CdHg3S2Te2 (space group #38), neutral sulfur antisite on the tellurium site (STe) (next to 4 Hg), 32-atom cell, from the pure elements; HSE06 (remark: doubtful: it includes the strain energy of another functional's geometry); formation energy: 0.12 eV
TaNb2W8 (space group #12), (001)-oriented surface, 20.6 Å film; LDA; density of states within about 0.2 eV of the Fermi energy: 0.634 states/eV per atom
Sr2LaTe3, film with its surfaces parallel to the (11-20) planes, about 9 Å thick ({110} on the underlying cubic axes); HISS+SOC (remark: doubtful: this k-mesh is coarse for a metal); work function φ: 2.69 eV
Ca4N2ClI (space group #166); LDA (remark: doubtful: it includes the strain energy of another functional's geometry); enthalpy of formation: -1.92 eV per atom
Cd2MgZn5Te8 (space group #8); PET-OMat-S (machine-learned potential); isotropic aggregate VS: 1.846 km/s; θD from elastic constants: 193.9 K
CdZn6S7 (space group #5), antimony-for-zinc substitution (SbZn) (site 3 of 3), 1 in 12; vdW-DF-cx (remark: doubtful); total spin moment per cell: 0.500 μ_B; max. atomic spin moment ms: 0.272 μ_B
Ir2AuZn3 (space group #123), (110)-oriented surface, 6.5 Å film; r2SCAN+SOC (remark: doubtful: it includes the strain energy of another functional's geometry); surface energy: 1.59 J/m2
NaNCO (space group #160), phosphorus-for-nitrogen substitution (PN), 1 in 8; PBEsol; theoretical widest gap in the density of states around EF: 3.277 eV; theoretical energy of the lowest unoccupied state relative to the highest occupied state: 3.277 eV
MgFeIr2 (space group #225), neutral iron vacancy defect (VFe), 32-atom cell, from the pure elements; r2SCAN; formation energy: 3.83 eV
Pt7Ag5 (space group #10), (100)-oriented surface, 5.9 Å film; BLYP (remark: doubtful: it includes the strain energy of another functional's geometry); surface energy: 1.05 J/m2
LaCu10In (space group #47), palladium-for-copper substitution (PdCu) (site 3 of 5), 1 in 20; PBEsol; density of states within about 0.4 eV of the Fermi energy: 0.406 states/eV per atom
Zr5Rh2Pt (space group Fmmm), Ag substituting for Rh, 1 in 8; r2SCAN; unit-cell parameter a: 9.271 Å; unit-cell edge length b: 9.919 Å; c: 13.86 Å; average distance from the dopant site to its 9 nearest neighbors: 2.879 Å; volume change per atom: 0.869 %